HSE06 gives a neutral Ag vacancy (site 1 of 4) in Ag3AsO4 [P-1] (32-atom cell, from the pure elements) (remark: doubtful: it includes the strain energy of another functional's geometry) a defect formation energy of 1.26 eV. r2SCAN gives copper substituting for iron in L21 Co2FeGe (site fraction 1/8) (remark: doubtful) a spin polarisation near the Fermi level of 22.74 %. HSE06 predicts that a (010) slab of CrPt5 (about 12 Å thick, with nickel in place of the outermost platinum) has a net moment of 0.92 μB per atom. PBEsol predicts that the (10-10) surface of Al2GaB3N6 [P31m] (8.6 Å film) has an ionization potential of 5.13 eV. LDA gives tetragonal MgSnTi2 [P4/mmm, tetragonal] a density of states within about 0.4 eV of the Fermi level of 1.050 states/eV per atom. PBEsol gives orthorhombic CoLa4Sb2 [Cmmm, orthorhombic] an energy of formation of -0.72 eV per atom. PBEsol gives the hexagonal Co6Ge6Sc(10-11) surface [P6/mmm, hexagonal] (3.8 Å thick layer) a density of states within about 0.2 eV of the Fermi level of 0.811 states/eV per atom. r2SCAN predicts that the (001) surface of RbSmC2O6 [C2/c] (13.3 Å film) has an ionization potential of 6.21 eV. r2SCAN predicts that a neutral nickel-site vacancy (site 2 of 4) in tetragonal HfNi9Si2 [P4/mmm, tetragonal] (periodic cell with 48 atoms) has a mean outward shift of the defect site's first shell of neighbours of -0.047 Å and a largest shift of a host atom of 0.124 Å. PET-MAD-S 1.6 (machine-learned potential) predicts that bromine substituting for chlorine in a sheet of CdClI (site fraction 1/12) has a substitution energy of 0.31 eV. r2SCAN gives copper substituting for palladium in tetragonal AuPd2Zr [I4/mmm, tetragonal] (site fraction 1/16) a lattice constant a of 4.046 Å, a lattice constant c of 8.138 Å, a mean distance from the doped site to its 12 nearest neighbours of 2.847 Å and a change in volume per atom of -0.369 %. PBEsol predicts that the orthorhombic AlMg2Pd5(100) surface [Pbam, orthorhombic] (10.8 Å thick layer) has a density of states within about 0.2 eV of the Fermi level of 0.324 states/eV per atom.